At the r²SCAN level, CaB6O10 (P213) shows a formation energy per atom of -2.68 eV per atom. According to HSE, PdCd7Cu16Si8Te8S24 (Cm, No. 8) has a net spin moment of 0.00 Bohr magnetons per atom. At the r²SCAN level, the (01-12) surface plane of Th2O2S (P-3m1, No. 164) shows a specific surface energy of 0.98 J m⁻². At the r²SCAN level, Ba2PbUO6 (P21/c) shows a shear elastic modulus of 36 GPa and an elastic modulus (E) of 97 GPa. At the r2SCAN+rVV10 level, Li5Si2 (R-3m) shows a formation energy per atom of -0.28 eV per atom. At the r²SCAN level, the hafnium nitride Hf6N (R-3, No. 148) shows a compression modulus of 133 GPa. At the r²SCAN level, the (100) surface plane of thallium scandium tungsten oxide TlScW2O8 (P2/c, No. 13) (remark: may be polar) shows a specific surface energy of 0.80 J m⁻². At the RPBE level, the (001) surface plane of ruthenium zinc silicide Ru4Zn2Si3 (I4/mmm, No. 139) (remark: on (001), next to Ru and Zn) shows a final-state energy E_FS for H2 dissociation (adjacent fragments, RPBE) of 0.71 eV. According to r²SCAN, Ba5PtAuAl18 (P4/nmm) has a net spin moment of 0.00 Bohr magnetons per atom. At the r2SCAN+rVV10 level, Mg2ZrTe4 (Cmmm) shows a theoretical density of 5.29 g/cm3, a decomposition energy (negative if stable) of 62 meV per atom and a cohesion energy of 3.78 eV per atom. According to r²SCAN, the lead hafnium oxide Pb3HfO8 (P2/c, No. 13) has a compression modulus of 143 GPa. According to HSE, Zn3Al2S6 (C2) has a calculated band gap of 3.89 eV. At the r2SCAN+rVV10 level, AlZnMgAgTe4 (I-4, No. 82) shows a cell volume per atom of 30.4 Å3/atom. At the HSE level, PbIn15O24 (P2) shows a calculated E_g^dir of 1.17 eV, a theoretical density of 7.26 g/cm3 and a decomposition energy (negative if stable) of 20 meV per atom. According to r2SCAN+rVV10, the (110) surface plane of nickel boride Ni3B (Pnma, No. 62) (spin-restricted) has a work function φ of 5.28 eV. At the r²SCAN level, perovskite SrHfS3 (Pnma) shows a formation energy per atom of -2.10 eV per atom. At the r2SCAN+U level, PtCu24Dy4Na3O32 (Cm, No. 8) shows a theoretical density of 7.06 g/cm3 and a decomposition energy (negative if stable) of 64 meV per atom. At the r²SCAN level, Rb17Na6InAl8F48 (Immm) shows a formation energy per atom of -3.40 eV per atom. According to r²SCAN, HT-clinoenstatite MgSiO3 has a formation energy per atom of -3.06 eV per atom. In experiments on MgSiO3 (enstatite, Pbca), the formation enthalpy is -1548.9 kJ/mol (298 K). At the r²SCAN level, SrLa7Al8O24 (Pm-3m) shows a formation energy per atom of -3.54 eV per atom. At the HSE level, the scandium aluminum carbide ScAl3C3 (P63/mmc, No. 194) shows a formation energy per atom of -0.45 eV per atom. According to r²SCAN, the calcium ruthenium chloride Ca2RuCl6 (C2/m, No. 12) has a net spin moment of 0.00 Bohr magnetons per atom. At the r2SCAN+rVV10 level, the barium oxide Ba6O (R-3, No. 148) shows a theoretical density of 4.03 g/cm3, a cohesion energy of 3.08 eV per atom and an electronic density of states at the Fermi level N(E_F) of 0.715 per eV per atom. According to r²SCAN, Li2Sr3Al2ON4 (P21/c) has a net spin moment of 0.00 Bohr magnetons per atom.